First-principles data

At the r2SCAN+rVV10 level, RuCp2 adsorbed on bare α-quartz SiO2(0001), closed by siloxane bridges (coverage 0.70 per nm², intact) (remark: not checked against measurements) shows an adsorption energy (negative if bound) of -0.45 eV.
At the ωB97M-V//r2SCAN+rVV10 level, AlMe2(OiPr) adsorbed on Si(100)-(2×1), with one Cl on each dimer atom (coverage 0.85 per nm², intact) (remark: not checked against measurements; counts from the monomer, though the vapour can be largely dimers; at best metastable, as a reacted form is lower in r2SCAN+rVV10) shows an adsorption energy (negative if bound) of -0.53 eV.
According to ωB97M-V//r2SCAN+rVV10, Si(OEt)4 adsorbed on amorphous Al2O3 with 7.2 F per nm² (undissociated, 0.45 molecules/nm²) (remark: not checked against measurements; one small patch, and a learned potential made the glass; the surface is metastable, as it has a lower form) has an adsorption energy (negative if bound) of -2.33 eV.
According to ωB97M-V//r2SCAN+rVV10, SiHMe3 adsorbed on amorphous HfO2 with 6.7 OH per nm² (undissociated, 0.84 molecules/nm²) (remark: not checked against measurements; one small patch, and a learned potential made the glass) has an adsorption energy (negative if bound) of -0.80 eV.